* Zr-Pt-Ag compound ZrPt6Ag in #123, +2.4% (001) biaxial strain, out-of-plane dimension fixed: HSE06 mean density of states in a window of roughly ±0.2 eV centred on EF 0.667 states/eV per atom
* barium scandium oxide Ba2ScO4 in #139: SevenNet-l3i5 (machine-learned potential) C44 34.97 GPa, Poisson's ratio (Voigt–Reuss–Hill average) 0.299, speed of sound (longitudinal, polycrystalline) 5.141 km s⁻¹, polycrystalline transverse sound velocity 2.754 km s⁻¹, θD^el 354.6 K
* SrCaPd2Al4Si2 in C2, +1.2% biaxial strain in the (100) plane: HSE06 cell volume per atom 19.3 Å3/atom
* hafnium triselenide in #63, -0.5% equibiaxial strain in (010): r2SCAN+D3(BJ) total energy per atom referenced to zero strain 0.514 meV per atom, mean in-plane stress σ∥ (positive = tensile) -0.672 GPa